Simulation summary

[PBEsol] Ge1 Pb1 in No. 216: density of states within about 0.2 eV of the Fermi energy = 0.172 states/eV per atom, ⟨v_F⟩ = 8.292 10⁵ m/s
[PBE] rhombohedral BaTiO3, biaxially strained by +3% in the (0001) plane: ε(0) = 27.4; vs measured: unstrained BaTiO3 (trigonal, R3m): static permittivity 500 (173 to 203 K, approximate, below 1e8 Hz)
[PBEsol] Bi2 O9 Sr1 Ta2 in No. 139, biaxially strained by -3% in the (001) plane: direction-averaged hole mass m_h (harmonic mean) = 1.631 m0, average in-plane normal stress (+ tensile, − compressive) = -11.30 GPa
[PBE0@PBE] Ga2 O3 in No. 206, under 20 GPa pressure: calculated band gap = 5.36 eV; vs measured: Ga2 O3 (phase not stated): band gap 4.8 eV (native surface oxide on Ga)
[PBE+D3(BJ)] Ga1 La1 Te3 in No. 156: direction-averaged hole mass m_h (harmonic mean) = 0.535 m0, Hill-averaged shear modulus G_H = 13.73 GPa, Young's modulus E in the Hill approximation = 36.02 GPa, second-order elastic constant C11 = 51.51 GPa, second-order elastic constant C12 = 22.66 GPa
[PBE] NiAs-type TiSb: density = 6.371 g/cm3, mean nearest-neighbor separation = 2.809 Å, unit-cell parameter a = 4.051 Å, unit-cell parameter c = 6.222 Å, average distance from the Ti site to its 8 nearest neighbors = 2.884 Å; vs measured: a = 4.115, c = 6.264 Å (B8_1)
[PBEsol] Se in No. 154, under 4.5 GPa pressure: Hill-averaged shear modulus G_H = 36.54 GPa, Young's modulus E in the Hill approximation = 91.91 GPa, enthalpy difference with respect to the C2/m structure = -53.04 meV/atom, isotropic Poisson ratio (VRH) = 0.258, v_L (polycrystal) = 4.278 km/s, polycrystalline transverse sound velocity = 2.444 km/s; vs measured: Se (amorphous) at ambient pressure: shear modulus 3.7 GPa, Young's modulus 9.86 GPa (ultrasonic sound velocity), Poisson's ratio 0.322 (293 K), longitudinal speed of sound 1.84 km/s (ultrasonic), transverse speed of sound 0.96 km/s (290 K)
[PBE] Nb1 O2 in No. 141 (remark: without LO-TO splitting): ω_max(Γ) = 521 1/cm
[LDA] L11 NiCu, (0001) biaxial strain, ε_∥ = +2%, ε_⊥ = 0: ⟨v_F⟩ = 3.352 10⁵ m/s, highest spin magnetic moment among all atomic sites = 0.068 μ_B
[MS2] C1 Ge8 Si7 in No. 8: cell volume per atom = 19.9 A^3/atom
[PBEsol] K1 La1 O6 Ti2 in No. 123: cell volume per atom = 11.8 A^3/atom
[PET-OMAD-S (machine-learned potential)] MgO in Pm-3n, -3% biaxial strain in the (001) plane: energy relative to the unstrained structure = 17.48 meV/atom, average in-plane normal stress (+ tensile, − compressive) = -6.616 GPa